Computed values

Compound	Symmetry	Case	Method	Result
Pd5AuCd2	#139	-	r2SCAN	crystal density 12.13 g/cm^3; mean nearest-neighbour distance 2.800 Å; cell parameter a 5.937 Å; ⟨d⟩ from the Au site to its 12 NNs 2.856 Å
Au8In2Bi	#2	+0.8% biaxial strain in the (100) plane	r2SCAN	density of states N(E) averaged over approximately EF ± 0.4 eV 0.307 states/eV per atom
Nb3TaMo4	#123	-	HSE06	calculated band-gap energy 0.00 eV
KYS2	#166	on the lattice of KLaS2	r2SCAN	hole effective mass mh* harmonically averaged over directions 1.943 m_e; G_VRH 22.82 GPa; Young's modulus (Voigt–Reuss–Hill average) 53.38 GPa; C11 67.95 GPa; C12 11.97 GPa